Rb3CaCe2Se6 (space group C2/m, #12)
functional: r2SCAN+rVV10
calcium electric field gradient (Vzz): 0.79 ×10²¹ V/m²
asymmetry parameter of the electric field gradient at Ca: 0.11
absolute value of the nuclear quadrupole coupling constant of calcium: 0.784 MHz
position of the highest-frequency peak in the calcium NQR spectrum: 0.168 MHz

Ra5SrSe6 (space group C2/m, #12)
functional: r2SCAN+rVV10
strontium electric field gradient (Vzz): -0.162 ×10²¹ V/m²
asymmetry parameter of the electric field gradient at Sr: 0.08
absolute value of the nuclear quadrupole coupling constant of strontium: 1.20 MHz
position of the highest-frequency peak in the strontium NQR spectrum: 0.200 MHz

Sc4GaPSe2 (space group P2/m, #10)
functional: r²SCAN
gallium electric field gradient (Vzz): 6.78 ×10²¹ V/m²
asymmetry parameter of the electric field gradient at Ga: 0.19
absolute value of the nuclear quadrupole coupling constant of gallium: 28.0 MHz
position of the highest-frequency peak in the gallium NQR spectrum: 14.1 MHz
phosphorus electric field gradient (Vzz): -0.48 ×10²¹ V/m²
asymmetry parameter of the electric field gradient at P: 0.57

Sr4RhTaO8 (space group Cmmm, #65)
functional: r²SCAN
rhodium electric field gradient (Vzz): -3.45 ×10²¹ V/m²
asymmetry parameter of the electric field gradient at Rh: 0.07
tantalum electric field gradient (Vzz): 7.01 ×10²¹ V/m²
asymmetry parameter of the electric field gradient at Ta: 0.13
absolute value of the nuclear quadrupole coupling constant of tantalum: 537 MHz
position of the highest-frequency peak in the tantalum NQR spectrum: 115 MHz

ZrWGe (space group Pnma, #62)
functional: r²SCAN
zirconium electric field gradient (Vzz): 3.43 ×10²¹ V/m²
asymmetry parameter of the electric field gradient at Zr: 0.42
absolute value of the nuclear quadrupole coupling constant of zirconium: 14.6 MHz
position of the highest-frequency peak in the zirconium NQR spectrum: 4.24 MHz
tungsten electric field gradient (Vzz): -19.3 ×10²¹ V/m²
asymmetry parameter of the electric field gradient at W: 0.37

Cr3B2 (space group P4/mbm, #127)
functional: r²SCAN
boron electric field gradient (Vzz): 0.23 ×10²¹ V/m²
asymmetry parameter of the electric field gradient at B: 0.88
absolute value of the nuclear quadrupole coupling constant of boron: 0.227 MHz
position of the highest-frequency peak in the boron NQR spectrum: 0.127 MHz

ordered Ba0.5Sr0.5PbI4 (space group P2/m, #10)
functional: r2SCAN+rVV10
barium electric field gradient (Vzz): -1.62 ×10²¹ V/m²
asymmetry parameter of the electric field gradient at Ba: 1
absolute value of the nuclear quadrupole coupling constant of barium: 9.27 MHz
position of the highest-frequency peak in the barium NQR spectrum: 5.35 MHz
strontium electric field gradient (Vzz): 1.55 ×10²¹ V/m²
asymmetry parameter of the electric field gradient at Sr: 0.49

Li2SrPbI6 (space group R3, #146)
functional: r2SCAN+rVV10
strontium electric field gradient (Vzz): 1.26 ×10²¹ V/m²
asymmetry parameter of the electric field gradient at Sr: 0.00
absolute value of the nuclear quadrupole coupling constant of strontium: 9.28 MHz
position of the highest-frequency peak in the strontium NQR spectrum: 1.55 MHz
lead electric field gradient (Vzz): 2.36 ×10²¹ V/m²
asymmetry parameter of the electric field gradient at Pb: 0.00

Sr2Pb(OH)8 (space group P21/c, #14)
functional: r²SCAN
strontium electric field gradient (Vzz): -5.20 ×10²¹ V/m²
asymmetry parameter of the electric field gradient at Sr: 0.16
absolute value of the nuclear quadrupole coupling constant of strontium: 38.4 MHz
position of the highest-frequency peak in the strontium NQR spectrum: 6.38 MHz
lead electric field gradient (Vzz): 11.1 ×10²¹ V/m²
asymmetry parameter of the electric field gradient at Pb: 0.84

BaAgAu2Sn (space group I-4m2, #119)
functional: r²SCAN
tin electric field gradient (Vzz): -10.5 ×10²¹ V/m²
asymmetry parameter of the electric field gradient at Sn: 0.00

Hf2GaAl5 (space group Pbam)
functional: r²SCAN
gallium electric field gradient (Vzz): 6.79 ×10²¹ V/m²
asymmetry parameter of the electric field gradient at Ga: 0.03
absolute value of the nuclear quadrupole coupling constant of gallium: 28.1 MHz
position of the highest-frequency peak in the gallium NQR spectrum: 14.0 MHz

lutetium orthoaluminate (LuAlO3) (space group I4/mcm, #140)
functional: r²SCAN
lutetium electric field gradient (Vzz): -32.1 ×10²¹ V/m²
asymmetry parameter of the electric field gradient at Lu: 0.00
absolute value of the nuclear quadrupole coupling constant of lutetium: 2712 MHz
position of the highest-frequency peak in the lutetium NQR spectrum: 581 MHz
aluminum electric field gradient (Vzz): -0.55 ×10²¹ V/m²
asymmetry parameter of the electric field gradient at Al: 0.00

LaCe2Rh2Pd2Si4 (space group Immm)
functional: r²SCAN
palladium electric field gradient (Vzz): 19.7 ×10²¹ V/m²
asymmetry parameter of the electric field gradient at Pd: 0.17
absolute value of the nuclear quadrupole coupling constant of palladium: 315 MHz
position of the highest-frequency peak in the palladium NQR spectrum: 93.9 MHz

Sc2Co3Rh (space group P63/mmc)
functional: r²SCAN
scandium electric field gradient (Vzz): 0.14 ×10²¹ V/m²
asymmetry parameter of the electric field gradient at Sc: 0.00
absolute value of the nuclear quadrupole coupling constant of scandium: 0.722 MHz
position of the highest-frequency peak in the scandium NQR spectrum: 0.155 MHz
cobalt electric field gradient (Vzz): -1.07 ×10²¹ V/m²
asymmetry parameter of the electric field gradient at Co: 0.31

C14H20MnN2O10 (space group P-1, #2)
functional: r2SCAN+rVV10
nitrogen electric field gradient (Vzz): -4.52 ×10²¹ V/m²
asymmetry parameter of the electric field gradient at N: 0.08
absolute value of the nuclear quadrupole coupling constant of nitrogen: 2.23 MHz
position of the highest-frequency peak in the nitrogen NQR spectrum: 1.72 MHz
manganese electric field gradient (Vzz): -1.37 ×10²¹ V/m²
asymmetry parameter of the electric field gradient at Mn: 0.85

Mg14AgIn (space group P4/mmm)
functional: r²SCAN
silver electric field gradient (Vzz): 1.95 ×10²¹ V/m²
asymmetry parameter of the electric field gradient at Ag: 0.00
indium electric field gradient (Vzz): 2.78 ×10²¹ V/m²
asymmetry parameter of the electric field gradient at In: 0.00
absolute value of the nuclear quadrupole coupling constant of indium: 52.0 MHz
position of the highest-frequency peak in the indium NQR spectrum: 8.66 MHz